When SrMn2As2 [P-3m1] is calculated with HSE06 hybrid DFT (remark: not the ground state; doubtful: it relaxed to a cell whose proportions differ from the given one's by over 8%), the net magnetic moment is 2.00 μB/atom.
We ran GW (G0W0@r²SCAN) on Cs2Li4PSb [Pmm2] and found that its calculated smallest direct gap is 1.730 eV.
We ran MACE-MPA-0 (machine-learned potential) on Ti3Cu4Sn2 [P-62m] and found that its shear modulus (Hill average) is 43.68 GPa, its Young's modulus (Hill average) is 116.3 GPa, its elastic constant C11 is 161.7 GPa, its elastic constant C12 is 84.88 GPa, its elastic constant C13 is 94.95 GPa and its elastic constant C33 is 161.2 GPa.
We ran HSE06+D3(BJ) on sulfur(VI) oxide (SO3) [P21/c] (+3% isotropic strain within the (010) plane) and found that its calculated band gap is 7.80 eV.